## amorphous oxide of Ga and Zn in the atomic ratio 5:1, O atom (bonded to 2 Ga and 1 Zn; 3.21 Å from the defect) at interstitial H (charge -1; as H on metal; nearest metals Ga at 1.7 Å, Ga at 1.8 Å, Ga at 2.8 Å, Ga at 3.0 Å and Ga at 3.6 Å)
DFT-r2SCAN results
remark: not checked against measurements; a learned potential made the glass; usually not the lowest form at this charge; includes a lasting rearrangement of the glass; without the cell's charged background, about 0.2 eV higher per unit of positive charge; with the core hole its sign may differ
initial-state O 1s binding energy relative to the average for oxygen in the defect-free film: 0.31 eV
initial-state chemical shift of the O 1s XPS binding energy from the same atom's defect-free value: 0.01 eV

## amorphous InGaZnO_x (In/Ga/Zn molar ratio 1/4/1), O atom (bonded to 3 Ga; 2.68 Å from the defect) (the lower in shift of 2 such) at an O vacancy holding one H (charge +1; as H on metal; the missing O was bonded to 1 In and 2 Ga; nearest metals Ga at 1.8 Å, Ga at 1.9 Å, In at 2.4 Å, Ga at 3.2 Å and Ga at 3.5 Å)
DFT-r2SCAN results
remark: not checked against measurements; a learned potential made the glass; without the cell's charged background, about 0.2 eV higher per unit of positive charge; with the core hole its sign may differ
initial-state O 1s binding energy relative to the average for oxygen in the defect-free film: 0.62 eV
initial-state chemical shift of the O 1s XPS binding energy from the same atom's defect-free value: 0.27 eV

## amorphous oxide of In and Zn in the atomic ratio 5:1, O atom (bonded to 3 In and 1 Zn; 3.93 Å from the defect) at an O vacancy holding one H (charge +1; as H on metal; the missing O was bonded to 4 In; nearest metals In at 2.0 Å, In at 2.4 Å, In at 2.4 Å, In at 2.9 Å and In at 3.4 Å)
DFT-r2SCAN results
remark: not checked against measurements; a learned potential made the glass; without the cell's charged background, about 0.2 eV higher per unit of positive charge; with the core hole its sign may differ
initial-state O 1s binding energy relative to the average for oxygen in the defect-free film: -0.13 eV
initial-state chemical shift of the O 1s XPS binding energy from the same atom's defect-free value: 0.07 eV

## amorphous InGaZnO_x (In/Ga/Zn molar ratio 4/1/1), O atom (bonded to 3 In; 2.78 Å from the defect) at an O vacancy holding two H (charge 0; as two H on metals; the missing O was bonded to 4 In; nearest metals In at 2.1 Å, In at 2.2 Å, In at 2.3 Å, In at 2.4 Å and Ga at 3.2 Å)
DFT-r2SCAN results
remark: not checked against measurements; a learned potential made the glass; with the core hole its sign may differ
initial-state O 1s binding energy relative to the average for oxygen in the defect-free film: -0.41 eV
initial-state chemical shift of the O 1s XPS binding energy from the same atom's defect-free value: 0.28 eV

## amorphous oxide of Ga and Zn in the atomic ratio 1:1, O atom (bonded to 1 Ga and 2 Zn; to 1 Ga and 3 Zn without the defect; 2.85 Å from the defect) at interstitial H (charge -1; as H on metal; nearest metals Zn at 1.7 Å, Zn at 1.8 Å, Zn at 2.3 Å, Zn at 2.4 Å and Zn at 2.7 Å)
DFT-r2SCAN results
remark: not checked against measurements; a learned potential made the glass; usually not the lowest form at this charge; includes a lasting rearrangement of the glass; without the cell's charged background, about 0.2 eV higher per unit of positive charge; with the core hole its sign may differ
initial-state O 1s binding energy relative to the average for oxygen in the defect-free film: -0.55 eV
initial-state chemical shift of the O 1s XPS binding energy from the same atom's defect-free value: -0.47 eV